DFT results

Compound & Space group & Case & Theory & Remark & Formation energy E$_{f}$ [eV] \\
\hline
ordered Hg$_{0.5}$Zn$_{0.5}$Se$_{0.75}$Te$_{0.25}$ & R3m, #160 & neutral Zn vacancy (site 2 of 2), 32-site supercell, all Δμ = 0 relative to the elemental phases & r2SCAN+D4 & doubtful: it includes the strain energy of another functional's geometry & 2.4 \\
Al$_{2}$CuCr & P4/mmm, #123 & neutral Cu-on-Al antisite, 32-site supercell, all Δμ = 0 relative to the elemental phases & PBEsol & - & 0.6 \\